Simulation summary

## interstitial oxygen impurity at an asymmetric coincidence boundary (Σ33, 33.6°) with ($\bar{2}$ $\bar{1}$3 5)/($\bar{3}$ $\bar{3}$ 2) planes in bcc molybdenum, 90 sites prescreened with a machine-learned potential, this one at rank 3 from the most stable, 0.72 solute atoms per square nanometre
RPBE results
remark: not checked against measurements
segregation energy from its most stable site in bulk Mo (negative if bound): -2.10 eV